| crystal | system | theory | remark | segregation energy from a substitutional site in bulk MoSi2 (negative if bound) [eV] |
|---|---|---|---|---|
| Ti substituting for Si at the coincidence interface of tetragonal MoSi2(110) with Ti-terminated TiN(111) | substituting on the most open Si site, one solute atom per 0.71 nm², matched at 4:9 surface cells, rotated by 0.1°, TiN strained by 0.9% and 0.6% | r2SCAN | not checked against measurements; an idealized interface, with no sites tried inside the TiN | -0.52 |